9-micron 2H-C at a doping level of 2e15/cm³ by Quantum ESPRESSO (PBE) (remark: an upper limit) => log10 of the tunnelling current at breakdown -20 A/cm²
10-µm-thick 3C-BN drift layer with a doping concentration of 1 × 10¹⁶ cm⁻³ by VASP (PBE) (remark: an upper limit) => log10 of the tunnelling current at breakdown -20 A/cm²